Calculated properties

Compound & Symmetry & System & Functional & Remark & Surface energy [J m-2] \\
\hline
tetragonal NbYO$_{4}$ & - & (001) slab, 13.6-Å-thick slab & r2SCAN meta-GGA & - & 1.00 \\
Cd$_{5}$S$_{3}$SeTe & Imm2 & (010) slab, 6.4-Å-thick slab & BEEF-vdW & doubtful: it includes the strain energy of another functional's geometry & 0.36 \\
GaZn$_{2}$Ca$_{3}$ & P$\bar{3}$m1 & (10$\bar{1}$0) slab, 13.3-Å-thick slab & MACE-MPA-0 (machine-learned potential) & - & 0.71 \\
ScPt2Si2 & P4/nmm & (100) surface, 7.7 Å film & PET-OMat-S (machine-learned potential) & - & 1.35 \\